Calculated properties

crystal; space group; system; functional; result
Y3In5O12; Ia-3d; -; HSE06; calculated smallest valence-to-conduction band separation at the same k-point 3.46 eV
ScPS4; P-1; -; r2SCAN+rVV10, without spin-orbit coupling, at 300 K; "electron effective mass for density of states calculations 2.16 m_e; DOS effective mass md* for holes 2.34 m_e"
GdTiSbO6; Pna21; -; r2SCAN; mean atomic volume 11.9 Å³ per atom
RhBO3; R-3c; interstitial copper atom (Cu_i); r2SCAN, against HSE06's band edges; "donor CTL below the CB minimum 1.05 eV; depth ΔE of the deepest defect level from the closer of Ec and Ev 1.05 eV; acceptor level position above Ev 2.59 eV"
Gd2SiI2; P-3m1; -; r2SCAN; "shear modulus 11 GPa; Young modulus 27 GPa"
zinc-blende GaAs; F-43m; Pb on Ga's site; r2SCAN, against HSE06's band edges; "donor CTL below the CB minimum 0.17 eV; depth ΔE of the deepest defect level from the closer of Ec and Ev 0.17 eV"
K2BeSe2; Ibam; -; r2SCAN; mean atomic volume 26.7 Å³ per atom
MgCdSi2P4; I-4; (110) face; band alignment in G0W0 (on r2SCAN's bands); "G0W0 ionization potential 6.39 eV; one-shot GW electron affinity at the most stable facet 4.05 eV"